{"formula": "the reaction Co(EtCp)2* → Co(EtCp)* + (EtCp)* on Si-terminated CoSi2(111) precovered with 4.7 I per nm²", "case": "1.49 nm² cell", "xc": "harmonic transition-state theory on rev-vdW-DF2", "remark": "this method missed its lab check on clean surfaces' barriers; DFT didn't follow the whole path; may be too fast, as any rise to the separated fragments isn't counted", "base-10 logarithm of the reaction probability per incident gas molecule at 300 °C, if not blocked by the layer": -13.5}
{"formula": "surface reaction Ru(CH2CHCHCH2)(CO)3_ads → Ru(CH2CHCHCH2)(CO)2_ads + CO_ads on Ru(0001) with a H precoverage of 10.1 × 10¹⁴ atoms/cm²", "case": "1.59 nm² cell", "xc": "harmonic transition-state theory on r2SCAN+rVV10//rev-vdW-DF2", "remark": "the same calculation in rev-vdW-DF2 missed its lab check on clean surfaces' barriers; the search may have missed a lower arrangement of the layer; may be too fast, as any rise to the separated fragments isn't counted", "base-10 logarithm of the reaction probability per incident gas molecule at 300 °C, if not blocked by the layer": 0.0}
{"formula": "decomposition of TaI5* to TaI4* + I* over silicon-terminated TaSi2(10-12) with preadsorbed hydrogen (13.8 atoms/nm²)", "case": "1.53 nm² cell", "xc": "harmonic transition-state theory on RPBE//rev-vdW-DF2", "remark": "the surface itself rearranges; the layer rearranges into a higher form than its reference, and a lower one may exist; may be too fast, as any rise to the separated fragments isn't counted", "base-10 logarithm of the reaction probability per incident gas molecule at 300 °C, if not blocked by the layer": -21.1}
{"formula": "reaction Al(C2H5)3* → Al(C2H5)2* + C2H5* on Al-terminated Al3Ta(110) whose surface already holds 7.2 CH3 per nm²", "case": "1.4 nm² cell", "xc": "harmonic transition-state theory on RPBE//rev-vdW-DF2", "remark": "the layer has a lower arrangement that the search missed; only an estimate, as no saddle converged; may be too fast, as any rise to the separated fragments isn't counted", "base-10 logarithm of the reaction probability per incident gas molecule at 300 °C, if not blocked by the layer": -38.2}
{"formula": "dissociation of adsorbed IrF6 into adsorbed IrF5 and F on O-precovered Ir(211) (7.3 O atoms per nm²)", "case": "1.09 nm² cell", "xc": "harmonic transition-state theory on RPBE//rev-vdW-DF2", "remark": "the layer rearranges into a higher form than its reference, and a lower one may exist; any barrier to entering the layer is left out; may be too fast, as any rise to the separated fragments isn't counted", "base-10 logarithm of the reaction probability per incident gas molecule at 300 °C, if not blocked by the layer": -13.3}
{"formula": "elementary step AlH(CH3)2* → Al(CH3)2* + H* on RuAl(100) (Al termination) with CO pre-adsorbed at 11.2 per nm²", "case": "1.07 nm² cell", "xc": "harmonic transition-state theory on rev-vdW-DF2", "remark": "this method missed its lab check on clean surfaces' barriers; the surface itself rearranges; the layer rearranges into a higher form than its reference, and a lower one may exist", "base-10 logarithm of the reaction probability per incident gas molecule at 300 °C, if not blocked by the layer": -16.9}
{"formula": "the reaction Si2H6* → SiH3SiH2* + H* on Si-terminated PtSi(011) (axes b < a < c) precovered with 5.1 F per nm²", "case": "1.58 nm² cell", "xc": "harmonic transition-state theory on r2SCAN+rVV10//rev-vdW-DF2", "remark": "the same calculation in rev-vdW-DF2 missed its lab check on clean surfaces' barriers; any barrier to entering the layer is left out", "base-10 logarithm of the reaction probability per incident gas molecule at 300 °C, if not blocked by the layer": -3.0}
{"formula": "decomposition of Ni(CH2CHCH2)2* to Ni(CH2CHCH2)(CH2CHCH)* + H* over silicon-terminated NiSi2(111) with preadsorbed chlorine (7.8 atoms/nm²)", "case": "1.15 nm² cell", "xc": "harmonic transition-state theory on RPBE//rev-vdW-DF2", "remark": "the surface itself rearranges; the layer rearranges into a higher form than its reference, and a lower one may exist; may be too fast, as any rise to the separated fragments isn't counted", "base-10 logarithm of the reaction probability per incident gas molecule at 300 °C, if not blocked by the layer": -33.6}
{"formula": "surface step Co(CO)4(ads) → Co(CO)3(ads) + CO(ads) on Co/Si-terminated CoSi(100) with a preadsorbed CH3 coverage of 5.1 nm⁻²", "case": "1.17 nm² cell", "xc": "harmonic transition-state theory on optB88-vdW//rev-vdW-DF2", "remark": "the same calculation in rev-vdW-DF2 missed its lab check on clean surfaces' barriers; the barrier may be too low, as DFT didn't follow the whole path; no saddle was found on the path; may be too fast, as any rise to the separated fragments isn't counted", "base-10 logarithm of the reaction probability per incident gas molecule at 300 °C, if not blocked by the layer": 0.0}
{"formula": "reaction Si2Cl6* → SiCl2SiCl3* + Cl* on Si-terminated IrSi(011) (axes b < a < c) precovered with 7.6 Cl per nm²", "case": "1.57 nm² cell", "xc": "harmonic transition-state theory on RPBE//rev-vdW-DF2", "remark": "the layer rearranges into a higher form than its reference, and a lower one may exist; may be too fast, as any rise to the separated fragments isn't counted", "base-10 logarithm of the reaction probability per incident gas molecule at 300 °C, if not blocked by the layer": -47.6}
{"formula": "reaction HCl* → Cl* + H* on Ru/Si-terminated CsCl-type RuSi(110) precovered with 8.2 Cl per nm²", "case": "0.97 nm² cell", "xc": "harmonic transition-state theory on r2SCAN+rVV10//rev-vdW-DF2", "remark": "the same calculation in rev-vdW-DF2 missed its lab check on clean surfaces' barriers; the layer has a lower arrangement that the search missed; the surface itself rearranges; the layer rearranges into a higher form than its reference, and a lower one may exist; the search may have missed a lower arrangement of the layer", "base-10 logarithm of the reaction probability per incident gas molecule at 300 °C, if not blocked by the layer": -6.2}
{"formula": "transfer of one oxygen atom from HCHO* to the surface, leaving CH2*, on Mo(110) initially covered with 2.3 EtCp groups/nm²", "case": "1.75 nm² cell", "xc": "harmonic transition-state theory on rev-vdW-DF2", "remark": "this method missed its lab check on clean surfaces' barriers; any barrier to entering the layer is left out", "base-10 logarithm of the reaction probability per incident gas molecule at 300 °C, if not blocked by the layer": 0.0}
{"formula": "HCl* → Cl* + H* elementary step on the (110) facet of Mo3Si (Si termination, 11.8 O/nm² precoverage)", "case": "1.35 nm² cell", "xc": "harmonic transition-state theory on rev-vdW-DF2", "remark": "this method missed its lab check on clean surfaces' barriers; the layer has a lower arrangement that the search missed; the surface itself rearranges", "base-10 logarithm of the reaction probability per incident gas molecule at 300 °C, if not blocked by the layer": -5.0}
{"formula": "reaction AlH3(N(CH3)3)* → AlH2(N(CH3)3)* + H* on Al-terminated γ-TiAl(110) precovered with 3.7 N(CH3)2 per nm²", "case": "1.37 nm² cell", "xc": "harmonic transition-state theory on rev-vdW-DF2", "remark": "this method missed its lab check on clean surfaces' barriers; the layer rearranges into a higher form than its reference, and a lower one may exist; may be too fast, as any rise to the separated fragments isn't counted", "base-10 logarithm of the reaction probability per incident gas molecule at 300 °C, if not blocked by the layer": 0.0}
{"formula": "the reaction Rh(MeCp)(chd)* → Rh(cyclo[CH2CHCHCHCHCH])(MeCp)* + H* on Rh(111) precovered with 7.6 CO per nm²", "case": "1.57 nm² cell, chd: 1,3-cyclohexadiene", "xc": "harmonic transition-state theory on r2SCAN+rVV10//rev-vdW-DF2", "remark": "the same calculation in rev-vdW-DF2 missed its lab check on clean surfaces' barriers; the barrier may be too high, as the path starts above the reactants' lowest state; any barrier to entering the layer is left out; the slab's lower magnetic state isn't used; may be too fast, as any rise to the separated fragments isn't counted", "base-10 logarithm of the reaction probability per incident gas molecule at 300 °C, if not blocked by the layer": 0.0}
{"formula": "the reaction AlCl3* → AlCl2* + Cl* on Al/Sc-terminated Al3Sc(111) precovered with 2.5 acac per nm²", "case": "2.03 nm² cell, acac: acetylacetonate", "xc": "harmonic transition-state theory on optB88-vdW//rev-vdW-DF2", "remark": "the same calculation in rev-vdW-DF2 missed its lab check on clean surfaces' barriers; the barrier may be too high, as the path starts above the reactants' lowest state; may be too fast, as any rise to the separated fragments isn't counted", "base-10 logarithm of the reaction probability per incident gas molecule at 300 °C, if not blocked by the layer": 0.0}